r2SCAN+rVV10 predicts that the band of the scissor of SiH2 bonded to two O (one mode per cell) at the reacting site after the step O-H* + O-SiH3* → (O)2SiH2* + H2 (earlier: SiH3(NiPr2) binds at O-H and loses NiPr2 as HNiPr2) on amorphous SiO2 with 4.1 OH per nm² (1.5 nm² cell) (remark: not checked against measurements; one small patch, and a learned potential made the glass; the product may have lower forms) has an out-of-plane IR intensity per cell of 85 km/mol. r2SCAN+rVV10 predicts that the band of the umbrella of GeH3 bonded to Si (one mode per cell) at the reacting site after the step GeH4(g) → GeH3* + H* (at the two atoms of one dimer (bare Si and bare Si)) on silicon (001) (clean, 2x1 reconstruction) (2.4 nm² cell) (remark: not checked against measurements; this method's intensities are noisy on Si and Ge, and weak ones by twofold or more; the product may have lower forms) has an out-of-plane IR intensity per cell of 91 km/mol.